First-principles data

[LDA] In3Ga2As2Sb3 [R3m], Ge substituting for As (next to 4 In), 1 in 8 (remark: doubtful: it includes the strain energy of another functional's geometry): substitutional energy = 0.7 eV
[r2SCAN] tetragonal EuHBr [P4/nmm], Se_Br defect, 1 in every 8 substituted: substitutional energy = 0.4 eV
[r2SCAN] tetragonal PdNi2S4 [I41/amd], Zn_Ni defect, 1 in every 8 substituted: substitutional energy = 0.5 eV
[r2SCAN+D3(BJ)-ATM] monoclinic Y3Sc2In3N8 [Cm], Zr_Sc defect (site 2 of 2), 1 in every 4 substituted: substitutional energy = 0.3 eV
[SG4] ZnSnSb2 [I-42d], P substituting for Sn, 1 in 8 (remark: doubtful: it includes the strain energy of another functional's geometry): substitutional energy = 1.0 eV
[r2SCAN+D3(BJ)] trigonal BaTlAs [P3m1], Zn_Tl defect, 1 in every 9 substituted (remark: doubtful: it includes the strain energy of another functional's geometry): substitutional energy = 0.7 eV
[MACE-MPA-0 (machine-learned potential)] tetragonal YPd5Ga [P4/mmm], Al_Ga defect, 1 in every 4 substituted: substitutional energy = -0.4 eV
[SCAN+rVV10] trigonal GeSb4Se4 [P-3m1], Pb_Ge defect, 1 in every 4 substituted: substitutional energy = -0.6 eV